First-principles data

When an atomically thin sheet of ordered ZrS$_{0.5}$Se$_{1.5}$ (Pmn2$_{1}$, #31) (2 ML) is calculated with rev-vdW-DF2, the conduction band minimum below the vacuum level is 5.4 eV.

When CoPd6Zn (P4/mmm) is calculated with r2SCAN, the unit-cell parameter a is 3.838 Å and the c-axis length is 7.795 Å.

When Zn substituting for Co in inverse Heusler Mn$_{2}$CoGe (F$\bar{4}$3m, #216) (1 of 8 replaced) is calculated with PBEsol+DMFT, the largest local d moment surviving at long times in the paramagnet is 2.806 Bohr magnetons and the largest equal-time local magnetic moment of any d shell is 3.121 Bohr magnetons.

When the (11$\bar{2}$0) surface of Pd$_{3}$Ge$_{4}$ (R$\bar{3}$m, #166) (7.9 Å thick film) is calculated with r2SCAN, the γ$_{surf}$ is 1.0 J/m^2.

When an atomically thin sheet of BiSb$_{2}$Te$_{4}$ (R$\bar{3}$m, #166) (2 ML) is calculated with LDA (remark: doubtful: differences from other cells or methods may come from unequal k-meshes, smearings or other settings), the cleaving energy is 0.4 J/m^2.

We ran optB86b-vdW on LaScTiIr$_{2}$ (I$\bar{4}$m2, #119) (remark: doubtful: it includes the strain energy of another functional's geometry) and found that its ΔH$_{f}$ is -0.8 eV atom⁻¹.

We ran LDA on Cu substituting for Pt (next to 12 Pt) in MgPt$_{7}$ (Fm$\bar{3}$m, #225) (1 of 28 replaced) (remark: doubtful: it includes the strain energy of another functional's geometry) and found that its substitution energy E$_{sub}$ is 0.1 eV.

When Ir substituting for Cu in Cu3Au-type PdCu$_{3}$ (1 of 24 replaced) is calculated with r2SCAN, the N(E) within ~0.4 eV of E$_{F}$ is 0.406 states/eV per atom.

When a neutral Ga vacancy defect in CsGaBr$_{4}$ (Pnma, #62) (supercell size: 24 atoms) is calculated with PBEsol+SOC, the total magnetization of the cell is 0.998 Bohr magnetons, the maximum local spin moment is 0.345 Bohr magnetons and the magnitude of the largest atomic orbital magnetic moment is 0.003 Bohr magnetons.

When a neutral Bi vacancy defect in Ga$_{2}$SbBi (P$\bar{4}$m2, #115) (supercell size: 32 atoms) is calculated with sX-LDA (remark: doubtful), the total magnetization of the cell is 1 Bohr magnetons.

When CuZnGaS$_{3}$ (Cm, #8) is calculated with HSE06, the bulk modulus K is 76 GPa.

When Rh$_{4}$Pt$_{5}$Zn (P4/mmm, #123) is calculated with PBEsol, the volume is 14 Å³ per atom.

When HoPtSi (Pnma, #62) is calculated with MACE-MPA-0 (machine-learned potential), the ΔH$_{f}$ is -1.2 eV atom⁻¹.

We ran PBEsol on the (001) surface of ScIrGa2 (P21/m) (4.8 Å film) and found that its work function Φ is 4.1 eV.

We ran r2SCAN on Rh substituting for Li in LiNbO3-type LiTaO$_{3}$ (1 of 8 replaced) and found that its total magnetization of the cell is 2 Bohr magnetons and its maximum local spin moment is 1.654 Bohr magnetons.

We ran SevenNet-l3i5 (machine-learned potential) on the (100) surface of K$_{2}$CuVS$_{4}$ (Fddd, #70) (4.0 Å thick film) and found that its γ$_{surf}$ is 0.8 J/m^2.

We ran PBEsol on Cs2MnI6 (Fm-3m) and found that its shear modulus (VRH average) is 3.79 GPa, its VRH Young's modulus is 10.29 GPa, its second-order elastic constant C$_{11}$ is 13.49 GPa, its second-order elastic constant C$_{12}$ is 11.33 GPa, its second-order elastic constant C$_{44}$ is 8.16 GPa and its maximum local spin moment is 3.236 Bohr magnetons.

When Ti6PdSb (Pm-3) is calculated with LDA, the volume is 16 Å³ per atom.

We ran r2SCAN on a neutral Rh antisite on the Ga site in MnRh$_{2}$Ga$_{4}$ (P4/mmm, #123) (supercell size: 28 atoms) and found that its N(E) within ~0.4 eV of E$_{F}$ is 0.437 states/eV per atom, its spin polarisation in the vicinity of the Fermi level is -5.24 % and its maximum local spin moment is 3.619 Bohr magnetons.

When Al substituting for Zn (3-fold site) in Ca$_{3}$RhZn$_{3}$ (P$\bar{1}$, #2) (1 of 12 replaced) is calculated with PBEsol, the substitution energy E$_{sub}$ is -0.6 eV.

We ran r2SCAN on a neutral He interstitial in La2MoO6 (P21/c) (36-atom cell, from the pure elements) and found that its defect formation energy is 0.3 eV.

When AuSnAs (C2) is calculated with LAK, the computed direct gap E$_{g}$,dir is 0.790 eV.

We ran HSE06 on the (100) surface of BaAu$_{2}$InBi (I$\bar{4}$m2, #119) (7.0 Å thick film) and found that its N(E) within ~0.2 eV of E$_{F}$ is 0.432 states/eV per atom.

We ran HSE06 on the (10$\bar{1}$0) surface of PtAl$_{4}$Si (R$\bar{3}$m, #166) (4.9 Å thick film) and found that its computed band gap is 0.0 eV.